Simulation summary

Ni2 Pd1 (space group Immm), (010) face, 8.8-Å-thick slab by PBEsol → D(E) averaged from about 0.2 eV below to about 0.2 eV above EF 1.679 states/eV per atom, spin polarisation in the vicinity of the Fermi level -77.07 %, maximum local spin moment 0.820 Bohr magnetons
In2 Ir1 (space group Fddd), (010) face, 7.5-Å-thick slab by PBEsol → D(E) averaged from about 0.2 eV below to about 0.2 eV above EF 0.655 states/eV per atom
CoSi2, (111) film, about 12 Å thick by LDA → D(E) averaged from about 0.2 eV below to about 0.2 eV above EF 0.518 states/eV per atom
LaPd2As2 (space group I4/mmm), (100) surface, 4.3 Å film by PBE → D(E) averaged from about 0.2 eV below to about 0.2 eV above EF 0.531 states/eV per atom
Ag3Zn, (111) film, about 9 Å thick by LDA (remark: doubtful) → D(E) averaged from about 0.2 eV below to about 0.2 eV above EF 0.341 states/eV per atom
NiAs-type iron(II) telluride, (101̄0) face, 10.7-Å-thick slab by PBE → D(E) averaged from about 0.2 eV below to about 0.2 eV above EF 1.106 states/eV per atom, spin polarisation in the vicinity of the Fermi level -34.73 %, maximum local spin moment 2.291 Bohr magnetons
hafnium silicon telluride (space group P4/nmm), (100) face, 9.1-Å-thick slab by WC → D(E) averaged from about 0.2 eV below to about 0.2 eV above EF 0.558 states/eV per atom
Mo1 N2 Nb1 (space group P6₃/mmc), (112̄0) face, 4.3-Å-thick slab by PBE → D(E) averaged from about 0.2 eV below to about 0.2 eV above EF 0.591 states/eV per atom
B1 Co1 Re1 (space group Pnma), (100) face, 5.6-Å-thick slab by r²SCAN → D(E) averaged from about 0.2 eV below to about 0.2 eV above EF 0.700 states/eV per atom
Cu1 S2 Zn1 (space group P3m1), (112̄0) face, 5.5-Å-thick slab by PBEsol → D(E) averaged from about 0.2 eV below to about 0.2 eV above EF 0.771 states/eV per atom
PbSi3C3Sn (space group P3m1) by PW91 (remark: doubtful: the k-mesh, or the interpolation on it, may be too coarse) → D(E) averaged from about 0.2 eV below to about 0.2 eV above EF 0.206 states/eV per atom
HfTe2 (space group P-3m1), sheet, 2 layers by PBE+D3(BJ) → D(E) averaged from about 0.2 eV below to about 0.2 eV above EF 0.279 states/eV per atom
C3 Hf2 Zr1 (space group P3̄m1), (101̄0) face, 11.3-Å-thick slab by PBE → D(E) averaged from about 0.2 eV below to about 0.2 eV above EF 0.490 states/eV per atom
Hf1 Se1 Te1 (space group P3m1), freestanding sheet, 3 layers thick by r2SCAN+rVV10 → D(E) averaged from about 0.2 eV below to about 0.2 eV above EF 0.144 states/eV per atom
Pd1 Si2 Ti1 (space group Pmn2₁), (100) face, 7.8-Å-thick slab by PBE → D(E) averaged from about 0.2 eV below to about 0.2 eV above EF 0.545 states/eV per atom
Mg1 Pb1 (space group Pmma) by PBE (remark: doubtful) → D(E) averaged from about 0.2 eV below to about 0.2 eV above EF 0.397 states/eV per atom
Ru (space group Fm-3m), (111) surface, 6.5 Å film by PBE → D(E) averaged from about 0.2 eV below to about 0.2 eV above EF 0.966 states/eV per atom
Co1 Cu1 (space group P6̄m2), (112̄0) face, 6.1-Å-thick slab by PBEsol → D(E) averaged from about 0.2 eV below to about 0.2 eV above EF 1.123 states/eV per atom, maximum local spin moment 1.809 Bohr magnetons
D023 zirconium trialuminide (space group I4/mmm) by PBEsol → D(E) averaged from about 0.2 eV below to about 0.2 eV above EF 0.269 states/eV per atom
Ba1 Pb3 (space group R3̄m), (0001) face, 14.2-Å-thick slab by LDA → D(E) averaged from about 0.2 eV below to about 0.2 eV above EF 0.445 states/eV per atom
Ni1 Pt1, (110)-oriented slab, film thickness ~8 Å, {100}-oriented with respect to the parent cubic axes, Au in place of the outermost Pt by PBE → D(E) averaged from about 0.2 eV below to about 0.2 eV above EF 1.392 states/eV per atom, spin polarisation in the vicinity of the Fermi level -61.85 %, maximum local spin moment 0.709 Bohr magnetons
Al1 Mn3 Zn2 (space group P4/mmm), (110) face, 3.9-Å-thick slab by AM05 → D(E) averaged from about 0.2 eV below to about 0.2 eV above EF 0.926 states/eV per atom, spin polarisation in the vicinity of the Fermi level -56.92 %, maximum local spin moment 3.941 Bohr magnetons
Ga1 Ta1 Te4 (space group P2/m), freestanding sheet, 2 layers thick by PBE+D3(BJ) → D(E) averaged from about 0.2 eV below to about 0.2 eV above EF 0.415 states/eV per atom
ordered Mg₀.₅Cd₀.₅, (110)-oriented slab, around 8 angstroms thick, outermost cadmium swapped out for calcium by PBEsol → D(E) averaged from about 0.2 eV below to about 0.2 eV above EF 0.498 states/eV per atom
TiTaSi4 (space group F222), (110) surface, 8.2 Å film by LDA → D(E) averaged from about 0.2 eV below to about 0.2 eV above EF 0.534 states/eV per atom
Mo1 Ni1 (space group P4/mmm), (101) face, 8.6-Å-thick slab by PBE → D(E) averaged from about 0.2 eV below to about 0.2 eV above EF 0.998 states/eV per atom
LiCdSn (space group P63/mmc), (11-20) surface, 9.6 Å film by PBE → D(E) averaged from about 0.2 eV below to about 0.2 eV above EF 0.333 states/eV per atom
Ag3 Sn1, (100)-oriented slab, thickness ≈ 7 Å by PBEsol → D(E) averaged from about 0.2 eV below to about 0.2 eV above EF 0.324 states/eV per atom
Ir1 Ru1 (space group P4/mmm), (110) face, 5.7-Å-thick slab by PBE → D(E) averaged from about 0.2 eV below to about 0.2 eV above EF 1.423 states/eV per atom
Mg2ZnSi2 (space group P2/c), (001) surface, 16.7 Å film by PBE+D4 → D(E) averaged from about 0.2 eV below to about 0.2 eV above EF 0.218 states/eV per atom
Re1 Si4 Ta1 (space group C2/m) by PBE → D(E) averaged from about 0.2 eV below to about 0.2 eV above EF 0.198 states/eV per atom
As1 Mn1 O3 (space group R3m), (112̄0) face, 10.9-Å-thick slab by PBEsol → D(E) averaged from about 0.2 eV below to about 0.2 eV above EF 0.167 states/eV per atom, spin polarisation in the vicinity of the Fermi level 100 %, maximum local spin moment 3.697 Bohr magnetons